Calculated properties

tetragonal Ir₄BaB₄ (P4₂/n) | Meep, on r2SCAN | image contrast of the mask's dense lines: 97.7 % | mask's best-focus shift between two pitches: 5.6 nm
HfRhIr2 (P4/mmm) | Meep, on r2SCAN | image contrast of the mask's dense lines: 91.9 % | mask's best-focus shift between two pitches: 10.6 nm
orthorhombic RuReB₄ (Pmma) | Meep, on r2SCAN | image contrast of the mask's dense lines: 95.1 % | mask's best-focus shift between two pitches: 5.3 nm
cubic TaHfC₂ (Fd-3m) | Meep, on r2SCAN | image contrast of the mask's dense lines: 96.7 % | mask's best-focus shift between two pitches: 5.1 nm
A15 SnTa₃ | Meep, on r2SCAN | image contrast of the mask's dense lines: 94.0 % | mask's best-focus shift between two pitches: 6.9 nm
Ta5Sn2Si (I4/mcm) | Meep, on r2SCAN | image contrast of the mask's dense lines: 97.4 % | mask's best-focus shift between two pitches: 5.8 nm
RuPtIn2 (Fm-3m) | Meep, on r2SCAN+rVV10 | image contrast of the mask's dense lines: 93.7 % | mask's best-focus shift between two pitches: 6.6 nm
Hf2IrAl3 (Ama2) | Meep, on r2SCAN | image contrast of the mask's dense lines: 95.4 % | mask's best-focus shift between two pitches: 5.4 nm